DFT results

Q: What does GGA-PBEsol give for intermetallic FePd2Ag in #123?
A: The formation energy is -0.1 eV/atom.

Q: What does GGA-PBEsol give for ZnSiSbAs in #7 (superlattice period 2 + 2)?
A: The formation energy is 0.0 eV/atom.

Task: estimate the GGA-PBEsol result for Mg2Ag3Hg in P-3m1.
Answer: formation energy -0.2 eV/atom

Task: estimate the r²SCAN result for In2Se2TeS in #12 (superlattice period 2 + 2).
Answer: formation energy -0.5 eV/atom